Ti₅Os₄Be in P4/mmm, tetragonal
functional: r2SCAN
enthalpy of formation: -0.69 eV per atom

ZrRuRhPt in Pmmm, orthorhombic
functional: r2SCAN
enthalpy of formation: -0.71 eV per atom

CuSb in Cmcm, orthorhombic
functional: r2SCAN
enthalpy of formation: 0.07 eV per atom

Ti2Pd3Cu4 in C2/m
functional: r2SCAN
enthalpy of formation: -0.35 eV per atom

Zr3Fe2Co in Cmmm
functional: r2SCAN
enthalpy of formation: -0.13 eV per atom

TmCo₁₂B₆ in R3̄m, rhombohedral
functional: r2SCAN
enthalpy of formation: -0.25 eV per atom

ordered Cd₀.₅Zn₀.₅O in Cm, monoclinic
functional: r2SCAN
enthalpy of formation: -1.35 eV per atom

Pr3Rh4Sn13 in Pm-3n
functional: r2SCAN
enthalpy of formation: -0.58 eV per atom

C17H13NO3 in P-1
functional: r2SCAN+rVV10
enthalpy of formation: -0.14 eV per atom

SrPb3S4 in Cmmm
functional: r2SCAN+rVV10
enthalpy of formation: -1.12 eV per atom

Fe4Te3Se in Cmm2
functional: r2SCAN+rVV10
enthalpy of formation: -0.17 eV per atom

Mo₂CoRh₅ in Amm2, orthorhombic
functional: r2SCAN
enthalpy of formation: -0.20 eV per atom

Ca₂Ir₃AuGe₄ in P4̄m2, tetragonal
functional: r2SCAN
enthalpy of formation: -0.57 eV per atom

Sc4Rh7P6 in Im-3m
functional: r2SCAN
enthalpy of formation: -1.19 eV per atom

Y₄TiRh₅ in P4/mmm, tetragonal
functional: r2SCAN
enthalpy of formation: -0.82 eV per atom

Sc₄Ir₃Pt in R3̄m, rhombohedral
functional: r2SCAN
enthalpy of formation: -1.14 eV per atom

Au₃Zn₅ in C2/m, monoclinic
functional: r2SCAN
enthalpy of formation: -0.18 eV per atom

Sr₂CaPuO₆ in P2₁/c, monoclinic
functional: r2SCAN+U
enthalpy of formation: -3.13 eV per atom

Ra₂OIF in C2/m, monoclinic
functional: r2SCAN+rVV10
enthalpy of formation: -2.96 eV per atom

Li₂ScGaCl₆ in R3, rhombohedral
functional: r2SCAN
enthalpy of formation: -1.93 eV per atom

Cs₂NaBi in P6₃/mmc, hexagonal
functional: r2SCAN+rVV10
enthalpy of formation: -0.53 eV per atom

Ba₈Ni₂Cu in C2/m, monoclinic
functional: r2SCAN
enthalpy of formation: 0.09 eV per atom

GaAlVF₆ in P312, trigonal
functional: r2SCAN+U
enthalpy of formation: -3.03 eV per atom

C₁₀H₆B₂N₄F₄ in C2/m, monoclinic
functional: r2SCAN+rVV10
enthalpy of formation: -0.50 eV per atom